Simulation summary

At the r²SCAN+rVV10 level, a Mo atom (in F4Mo; bonded to 4 F, and to N of the surface) of reacted MoF6 (split into F3Mo (on N) and 3 × F (on Si)) on bare β-Si3N4(0001) (coverage 0.67 per nm²) (remark: the surface is metastable, as it has a lower form; other products may be lower) shows a smallest bonded Mo–F distance of 1.82 Å, a longest Mo-F bond distance of 2.33 Å, an adsorbate–substrate bond distance d(Mo–N) of 1.68 Å and a vertical offset Δz from the highest non-H atom of the pre-adsorption surface of 1.9 Å.